Computed values

Within PBE, In2Ga (P-62m) is found to have a mean density of states in a window of roughly ±0.2 eV centred on E_F of 0.500 states/eV per atom. CoCu intermetallic (Pmm2) (ε_biax = -1.5% in the (001) plane) was studied in PBEsol, where its mean density of states in a window of roughly ±0.2 eV centred on E_F equals 1.055 states/eV per atom, its spin polarization near the Fermi level equals -69.03 %, its largest atomic spin magnetic moment equals 1.562 μB and its direction-averaged in-plane stress σ_ip (positive for tension) equals -5.519 GPa. tantalum molybdenum nitride (Ta₂MoN₃) (P6̄m2) (at p = 4 GPa) was studied in LDA (remark: doubtful: the average over energy may be far from the value at the Fermi level itself, and can even change the other way), where its mean density of states in a window of roughly ±0.2 eV centred on E_F equals 0.371 states/eV per atom. Pt₃RuGeSi₃ (Pm) (at p = 16 GPa) was studied in PBEsol, where its mean density of states in a window of roughly ±0.2 eV centred on E_F equals 0.215 states/eV per atom. Within PBE, sodium tantalum bismuth oxide (Na₂TaBiO₆) (P4/mmm) (remark: doubtful) is found to have a mean density of states in a window of roughly ±0.2 eV centred on E_F of 0.145 states/eV per atom. ordered HgS₀.₅Te₀.₅ (P4/mmm) (at p = 3 GPa) was studied in PBE, where its mean density of states in a window of roughly ±0.2 eV centred on E_F equals 0.426 states/eV per atom and its ⟨v_F⟩ equals 7.193 10⁵ m/s. TaTi2C3 (Immm) was studied in PBEsol, where its mean density of states in a window of roughly ±0.2 eV centred on E_F equals 0.270 states/eV per atom. Within LDA, ordered Cd₀.₅Hg₀.₅O (P4/mmm) (uniaxial strain ε = +1.5% along [100]) is found to have a mean density of states in a window of roughly ±0.2 eV centred on E_F of 0.162 states/eV per atom and a ⟨v_F⟩ of 3.674 10⁵ m/s. GdNi₂B₂C (I4/mmm) was studied in PBEsol, where its mean density of states in a window of roughly ±0.2 eV centred on E_F equals 0.457 states/eV per atom, its spin polarization near the Fermi level equals -10.93 % and its largest atomic spin magnetic moment equals 6.764 μB. A sheet of NbSSe (+0.75% biaxial strain in its plane) was studied in WC+SOC, where its mean density of states in a window of roughly ±0.2 eV centred on E_F equals 0.935 states/eV per atom. Ta₂Ti₃CN₄ (Cm) was studied in PBE+rVV10L, where its mean density of states in a window of roughly ±0.2 eV centred on E_F equals 0.585 states/eV per atom. Re (P6₃/mmc) was studied in PBEsol, where its mean density of states in a window of roughly ±0.2 eV centred on E_F equals 0.704 states/eV per atom and its ⟨v_F⟩ equals 5.417 10⁵ m/s. Within LDA, 1T-NiTe2 (P-3m1) (+1.5% biaxial strain in the (10-10) plane, other dimensions held) is found to have a mean density of states in a window of roughly ±0.2 eV centred on E_F of 0.552 states/eV per atom, a ⟨v_F⟩ of 5.907 10⁵ m/s, a strain energy E_s of 4.860 meV atom⁻¹ and a direction-averaged in-plane stress σ_ip (positive for tension) of 2.200 GPa. Within SCAN, Y2Mg3Ag5 (Amm2) is found to have a mean density of states in a window of roughly ±0.2 eV centred on E_F of 0.609 states/eV per atom. Within PBEsol, TaGeC₂ (P6₃mc) (keeping the TaSiC₂ lattice) is found to have a mean density of states in a window of roughly ±0.2 eV centred on E_F of 0.300 states/eV per atom. Within PBEsol, cobalt nickel silicide (Co₂NiSi₆) (I4/mmm) (ε_biax = +2% in the (001) plane) is found to have a mean density of states in a window of roughly ±0.2 eV centred on E_F of 0.248 states/eV per atom, a strain energy E_s of 7.127 meV atom⁻¹ and a direction-averaged in-plane stress σ_ip (positive for tension) of 4.591 GPa. Within WC, CuZnSSe (P3m1) (ε_biax = +1% in the (101̄0) plane) is found to have a mean density of states in a window of roughly ±0.2 eV centred on E_F of 0.487 states/eV per atom and a ⟨v_F⟩ of 3.836 10⁵ m/s. zinc tin carbide (Zn₂Sn₂C₃) (R3m) was studied in optB88-vdW, where its mean density of states in a window of roughly ±0.2 eV centred on E_F equals 0.151 states/eV per atom. B1 InAs (ε_biax = +1.6% in the (111) plane) was studied in r2SCAN, where its mean density of states in a window of roughly ±0.2 eV centred on E_F equals 0.537 states/eV per atom, its ⟨v_F⟩ equals 7.909 10⁵ m/s, its strain energy E_s equals 3.968 meV atom⁻¹ and its direction-averaged in-plane stress σ_ip (positive for tension) equals 1.607 GPa. ordered Hf₀.₂₅Ti₀.₇₅ (P6̄m2) (keeping the HfZr₃ lattice) was studied in LDA, where its mean density of states in a window of roughly ±0.2 eV centred on E_F equals 1.286 states/eV per atom and its ⟨v_F⟩ equals 2.218 10⁵ m/s. Within PBEsol, AgIr3Ni2 (P3m1) is found to have a mean density of states in a window of roughly ±0.2 eV centred on E_F of 1.309 states/eV per atom, a spin polarization near the Fermi level of -13.61 % and a largest atomic spin magnetic moment of 0.686 μB. Ag₅NiSn₂ intermetallic (Pmm2) (applied [001]–[010] shear of +6.75%) was studied in r2SCAN, where its mean density of states in a window of roughly ±0.2 eV centred on E_F equals 0.346 states/eV per atom, its strain energy E_s equals 3.970 meV atom⁻¹ and its τ equals 1.122 GPa. Within BLYP, Ti₂W₅ intermetallic (Fmmm) (uniaxial strain ε = -1% along [100]) is found to have a mean density of states in a window of roughly ±0.2 eV centred on E_F of 0.901 states/eV per atom, a strain energy E_s of 1.505 meV atom⁻¹ and a uniaxial stress (tension positive) of -2.821 GPa. strontium titanium niobium oxide (Sr₂TiNbO₆) (P4/mmm) (ε_biax = -1% in the (001) plane) was studied in r2SCAN, where its mean density of states in a window of roughly ±0.2 eV centred on E_F equals 0.198 states/eV per atom.